formula  symmetry  system  functional  remark  axial component b of the ¹⁸¹Ta hyperfine tensor (A∥ = A_iso + 2b) [MHz]
alpha-Al₂O₃  No. 167  Ta on the Al site, charge -3, spin 1/2, about C1 symmetry, nucleus: Ta with 6 O at 2.10 to 2.24 Å, part of the defect and with the most spin  HSE06 hybrid DFT  transition-metal guests' couplings missed their lab check; this charge is never the stable one; the orbital term is left out, and may be large; the isotropic part lacks core polarization; in a test radical the isotropic part was over 25% off the all-electron value  -52.2
monoclinic HfO₂  -  pair made of Mg on the Hf site and Ta on the Hf site, charge 0, spin 1/2, about C1 symmetry, nucleus: Ta with 7 O at 1.88 to 2.27 Å, part of the defect, 3.72 Å from the atom with the most spin  r2SCAN on HSE06 geometries  transition-metal guests' couplings missed their lab check; this charge is never the stable one; the isotropic part lacks core polarization; in a test radical the isotropic part was over 25% off the all-electron value  -0.13